Calculated properties

With r2SCAN+rVV10, we obtain for Sr2PtAl (R3m, No. 160) a colour parameter L* of 77, a color coordinate a* of 3, a CIE 1976 b* coordinate of 1 and a C*_ab of 3. Calculations on Sc6Zn5 (Immm, No. 71) with DFT-r2SCAN yield a colour parameter L* of 74, a color coordinate a* of -1, a CIE 1976 b* coordinate of -3 and a C*_ab of 3.